monoclinic HfO2, complex formed by substitutional Lu on the Hf site and substitutional W on the Hf site, charge -1, spin 1, about C1 symmetry, nucleus: Hf with 7 O at 2.04 to 2.24 Å, 3.41 Å from the atom with the most spin by DD-PBE0 on HSE06 geometries (remark: hardly checked against measurements for such a metal; the isotropic part lacks core polarization) => ¹⁷⁷Hf isotropic hyperfine parameter a_iso 8.48 MHz, ¹⁷⁷Hf anisotropic hyperfine parameter b (A∥ = a + 2b) 0.27 MHz
ordered Hf0.5Zr0.5O2 [Pc, No. 7], complex formed by substitutional Al on the Zr site and substitutional W on the Hf site, polar orthorhombic phase, Hf and Zr in alternate (001) planes, charge -3, spin 1, about C1 symmetry, nucleus: Hf with 7 O at 2.07 to 2.22 Å, 3.31 Å from the atom with the most spin by hybrid DFT (HSE06) (remark: hardly checked against measurements for such a metal; the isotropic part lacks core polarization) => ¹⁷⁷Hf isotropic hyperfine parameter a_iso 4.98 MHz, ¹⁷⁷Hf anisotropic hyperfine parameter b (A∥ = a + 2b) 0.42 MHz